First-principles data

| compound | space group | system | theory | remark | result |
|---|---|---|---|---|---|
| nickel (Ni) | Fm-3m | atomic O_ads on the (111) face, unreconstructed (557) vicinal, 12.0 Å wide terraces separated by A steps (close-packed, square microfacets), O in mid-terrace fcc hollows with 3 bonds to terrace Ni, O–O spacing 7.3 Å parallel to the steps | RPBE on rescaled PBEsol geometries | - | O magnetic moment 0.1 Bohr magnetons |
| Mn impurity at the Sigma 3 (112) symmetric tilt boundary about [1-10] in bcc Mo | - | solute concentration at the boundary of 1 atom/0.73 nm² | r²SCAN | not checked against measurements | E_seg^FS (substitutional site in bulk Mo → most stable site on either fracture surface, negative = bound) -0.70 eV |